Formula & Symmetry & Functional & Remark & Result \\
\hline
MgAg₂Cl₆ & #14 & r2SCAN+rVV10 & - & enthalpy of formation -1.10 eV/atom \\
K₃GdB₂O₆ & #58 & DFT (r2SCAN) & - & unsigned quadrupole coupling constant (QCC) of B 2.59 MHz; max. NQR freq. (B) 1.30 MHz \\
HoRhZn & Pnma & DFT (r2SCAN) & 4f levels left out & calculated band gap Eg 0.00 eV \\
Ba(ClO₃)₂·H₂O & #15 & DFT (r2SCAN) & - & hole mass along the a-axis 2.6 m_0; effective mass of holes in the b direction 8.8 m_0 \\
PaCr₂NaO₈ & #119 & DFT (r2SCAN) & - & electric field gradient Vzz at Na 0.67 ×10²¹ V/m²; electric field gradient asymmetry η at the sodium nucleus 0.00; unsigned quadrupole coupling constant (QCC) of Na 1.68 MHz; max. NQR freq. (Na) 0.842 MHz \\
Ca₄PBr₅ & #12 & r2SCAN+rVV10 & - & ∂Eg/∂p -74.1 meV/GPa; calculated bandgap volume deformation potential αV 1.92 eV; calculated slope of the minimum direct gap vs. ln(V/V0) 1.83 eV; bulk modulus 25.9 GPa \\
FeMn₂TaC & #123 & DFT (r2SCAN) & - & mean combined spin moment of each Mn atom and the polarization it induces 0.83 Bohr magnetons; mean combined spin moment of each Fe atom and the polarization it induces 1.36 Bohr magnetons \\
CuFe₅Hf₆ & #71 & DFT (r2SCAN) & - & DOS(EF) (with SOC) 0.44 per eV per atom; cohesive energy with SOC 5.38 eV/atom \\